DFT results

YScTa₂O₈ (P2, monoclinic); PBE; average electron effective mass: 2.50 m_0